hybrid DFT (HSE06) predicts that an H interstitial near where Al2O3 meets the (0001) face of GaN (5.1 Å into the GaN from interface 2, the N face, (000-1), of GaN against Al2O3, bonded to 1 N at charge +1, bonded to 3 Ga at charge -1) (remark: one site in one model; this method missed its lab check) has an a_iso (1H, atom with the most spin, q = 0) of 1179.6 MHz.
hybrid DFT (HSE06) predicts that interstitial H near the a-SiO2/a-InGaZnO4 interface in structure model 2 (0.9 Å into the amorphous SiO2 from interface 2, bonded to 1 O at charge +1, bonded to 1 Zn at charge -1) (remark: one site in one model; this method missed its lab check) has an a_iso (1H, atom with the most spin, q = 0) of 1236.8 MHz.
HSE06+D3(BJ) gives interstitially incorporated H close to where an amorphous HfO2 film meets a single layer of MoS2 (4.3 Å into the amorphous HfO2 from interface 1, bonded to 1 Hf + 1 O at charge +1, bonded to 2 Hf at charge -1) (remark: one site in one model; this method missed its lab check) an a_iso (1H, atom with the most spin, q = 0) of 1004.9 MHz.
hybrid DFT (HSE06) predicts that interstitial H near the interface of amorphous ZrO2 on amorphous Al2O3 (0.6 Å into the amorphous Al2O3 from interface 1, bonded to 1 O at charge +1, bonded to 2 Zr at charge -1) (remark: one site in one model; this method missed its lab check) has an a_iso (1H, atom with the most spin, q = 0) of 974.0 MHz.